Simulation summary

According to RPBE molecular dynamics, one impact of a neutral 50 eV Ar atom on Br-terminated Si(100)-(2×1) (one Br per dimer atom) (incident at 30° from the normal, on a line that passes 1.79 Å from Br 2.1 Å above the top and 1.40 Å from Si at the top, slab at 0 K) (remark: not checked against measurements; one trajectory, not a mean) has an Ar kinetic energy after reflection of 1.98 eV and an Ar energy retention on reflection of 4.0 %.